{"formula": "bixbyite In2O3", "sg": "Ia-3", "case": "As on O's site, net spin 1 μB at charge +2 and 0 μB at charge +1", "xc": "DD-r2SCAN", "remark": "it has rearranged away from the named sites; one charge is never the lowest (negative U); the host also self-traps holes; such barriers missed their lab check, and real ones can be far lower", "Marcus capture barrier (hole capture at charge +1) [eV]": 0.41}